DFT results

crystal, system, theory, remark, average initial-state O 1s core-level binding energy shift relative to the same atoms in the defect-free structure [eV]
amorphous Ga-Zn oxide (Ga:Zn = 1:1), "12 non-hydroxyl O atoms (those within 4 Å of the defect) at interstitial H (charge +1; as a hydroxyl; nearest metals Ga at 2.4 Å, Zn at 2.4 Å, Ga at 3.0 Å, Zn at 3.1 Å and Zn at 3.5 Å)", r²SCAN, "not checked against measurements; a learned potential made the glass; without the cell's charged background, about 0.2 eV higher per unit of positive charge", 0.05